* 4H-carborundum in P6₃mc, silicon-site vanadium adjacent to a vacancy on the silicon sublattice, on the hexagonal site of Si and the quasi-cubic site of Si, net spin 2 μB at charge -1 and 1 μB at charge -2: DD-r2SCAN (remark: the spin is unsure; a lower electronic state was found; such barriers missed their lab check, and real ones can be far lower) E_b (Marcus), electron capture, q = -1 0.24 eV
* bixbyite yttrium(III) oxide, nitrogen–silicon defect pair (N(O)–Si(Y)), charge -1, spin 1/2, on the Y site with 6 O at a mean 2.28 Å, about C1 symmetry, nucleus: Y with 6 O at 2.19 to 2.62 Å, with the most spin: PBEsol on HSE06 geometries (remark: hardly checked against measurements for such a metal; this charge is never the stable one; the orbital term is left out, and may be large; the isotropic part lacks core polarization) isotropic hyperfine constant a of yttrium-89 -79.0 MHz, ⁸⁹Y dipolar hyperfine coupling constant T (A∥ = A_iso + 2T) -3.77 MHz
* C substituting for Si at the coincidence interface of tetragonal WSi2(110) with Ta-terminated WC-type TaN(0001), one solute atom per 0.71 nm², matched at 4:9 surface cells, rotated by 0.2°, TaN strained by 3.1% and 2.3%: r²SCAN (remark: not checked against measurements; an idealized interface, with no sites tried inside the TaN; the solute relaxes over 1 Å off that site) ΔE_seg for the lowest-energy segregation site, bulk WSi₂ substitutional reference (negative = attractive) -2.65 eV
* elementary step CHNH₂* → CHNH* + H* on the Al/Cu-terminated η2-CuAl(001) surface, with cell axes ordered b < c < a: r2SCAN+rVV10//rev-vdW-DF2 (remark: the same calculation in rev-vdW-DF2 missed its lab check) activation energy from the adsorbed reactant 1.08 eV
* (-111)-oriented monoclinic ZrO₂ after surface hydroxylation (4.5 × 10¹⁴ OH/cm² in bridging sites), surface O atom (bonded to 3 Zr, and to Si of the adsorbate; 1.1 Å below the adsorbate-free surface's top heavy atom) beside intact adsorbed SiH2(NEt2)2, coverage 0.75 per nm²: r2SCAN+rVV10 (remark: a bond of the surface opens) shortest O–Zr bond length 2.17 Å, maximum O–Zr bond length 2.44 Å, O–Si bond length to the adsorbate 1.71 Å
* Mg-segregated Cu(111)/3C-SiC(-1-1-1) coincidence interface, C-terminated, one solute atom per 0.72 nm², matched at 13:9 surface cells, rotated by 13.9°, SiC strained by -1.4% and -1.4%: r²SCAN (remark: this method missed its lab check; an idealized interface, with no sites tried inside the SiC; includes a transfer of charge that parted faces wouldn't have) Rice-Wang change in cleavage work per impurity atom (negative when embrittling), impurity left on the SiC side of the cleaved interface -1.01 eV, ΔW_sep (solute on the SiC fracture surface) -0.22 J/m2
* oxygen vacancy near the a-Al₂O₃/β-Ga₂O₃(-201) interface, 0.8 Å into the β-Ga2O3 from interface 2, total charge +1, reaction: H in the O vacancy → the vacancy + H on a nearby anion: HISS (remark: one path at one site in one model; not checked against measurements) forward activation energy 2.12 eV, reverse barrier 1.48 eV, ΔE = E_final − E_initial 0.64 eV
* gaseous Ir(NMe2), name: (dimethylamido)iridium: binary-encounter-Bethe (BEB) theory on G0W0 levels//ωB97X-D3(BJ) (remark: not checked against measurements) electron-impact ionization rate constant (Maxwellian EEDF, T_e = 2 eV) 1.5e-15 m³/s, electron-impact ionization rate constant (Maxwellian EEDF, T_e = 3 eV) 8.1e-15 m³/s, electron-impact ionization rate constant (Maxwellian EEDF, T_e = 5 eV) 3.7e-14 m³/s, electron-impact ionization rate constant (Maxwellian EEDF, T_e = 10 eV) 1.5e-13 m³/s
* alpha-quartz SiO2 in P3221, Al on Si's site next to Sn on Si's site, charge 0, spin 1/2, about C1 symmetry, nucleus: Sn with 4 O at 1.89 to 1.98 Å, part of the defect, 1.98 Å from the atom with the most spin: DD-PBE0 on HSE06 geometries (remark: HSE06, which gave the structure, may spread the hole too far) spin-up minus spin-down electron count in the atom's Voronoi cell -0.007 electrons
* 2H-MoSe₂ (P63/mmc) with a substitutional Cl_Se density of 6.7×10²⁰ cm⁻³ (2.08% of the Se sublattice), bulk layered crystal, periodic array of neutral dopants, at the undoped r2SCAN+rVV10 lattice, site symmetry 3m, no spin-orbit coupling: TASK on r2SCAN+rVV10 geometries (remark: not checked against measurements; another form is close in energy, and other methods may prefer it; its carriers are neither clearly free nor bound) conduction valley energy at k = K + 0.25(H − K) relative to the CBM in the undoped host 0.032 eV, undoped-host depth of the valence-band extremum at K below the valence-band edge 0.330 eV, change upon doping in how far the K valence valley lies below the VBM -0.005 eV
* vapor-phase ligand metathesis of MoH₂Cl₃ with BH₃ giving MoH₃Cl₂ and BH₂Cl: ωB97X-D3(BJ) length of the newly formed Mo–H bond in the first product 1.65 Å, Mo-H Mayer BO (bond formed, product 1) 0.95, net atomic charge of Mo in the first product by Hirshfeld partitioning 0.53 e
* pristine Mo(100) after an uptake of 2.5 F atoms nm⁻², recoil ejection of MoF from the surface, kick along the outward normal to the group MoF as a whole with ligands that it shared with its neighbours, which has 9 Mo-Mo and 1 F-Mo bonds to the surface and whose Mo lies 1.67 Å below the highest atom, 0.79 nm² cell at 0 K, one trajectory after a recoil of 7.908 eV: r2SCAN molecular dynamics outward normal displacement Δz of MoF at 167.4 fs 3.52 Å, outward normal displacement Δz of MoF at 216.43 fs 4.02 Å